compound  functional  remark  result
interstitial H in amorphous In-Al-Zn oxide (In:Al:Zn = 3:1:2)  HISS  a learned potential made the glass; not checked against measurements; some of its traps are shallow in r2SCAN, and may ionise in a larger cell  standard deviation over samples of the +1/-1 transition level, between each charge's most stable site 0.10 eV
an O vacancy in amorphous In-Zn oxide (In:Zn = 1:2)  r2SCAN  a learned potential made the glass; not checked against measurements; the RPA puts such levels lower in energy; some of its traps are shallow in r2SCAN, and may ionise in a larger cell  standard deviation over samples of the +2/0 transition level, between each charge's most stable site 0.13 eV